Simulation summary

At the r2SCAN meta-GGA level, C-site Sn (Sn_C) in β-CSi (neutral charge state) shows a shortest Sn–Si distance around Sn (×4) of 2.28 Å and a longitudinal force constant Φ_L(Sn–Si) for the 4 Si atoms nearest to Sn of 17.8 eV/Å².

According to DFT (PBEsol), Sn on Si's site in diamond cubic Si (Fd-3m) (neutral) has a shortest Sn–Si distance around Sn (×4) of 2.52 Å and a longitudinal force constant Φ_L(Sn–Si) for the 4 Si atoms nearest to Sn of 7.9 eV/Å².